- InGa6N7 in R3, neutral nitrogen interstitial, 28-atom host supercell, chemical potentials taken from the elemental phases: AM05 (remark: doubtful: it includes the strain energy of another functional's geometry) formation energy 4.1 eV
- Sc8Bi3AsTe4 in R-3m, neutral bismuth-on-tellurium antisite defect (site 1 of 2), 32-atom host supercell, chemical potentials taken from the elemental phases: DFT (PBEsol) formation energy 1.0 eV
- Rb2ReFCl5 in I4mm, neutral rhenium vacancy, 36-atom host supercell, chemical potentials taken from the elemental phases: hybrid DFT (HSE06) (remark: doubtful: it includes the strain energy of another functional's geometry) formation energy 9.4 eV
- Sr2IrPdO6 in P-1, neutral interstitial lithium atom, 30-atom host supercell, chemical potentials taken from the elemental phases: vdW-DF-cx (remark: doubtful: it includes the strain energy of another functional's geometry) formation energy -2.7 eV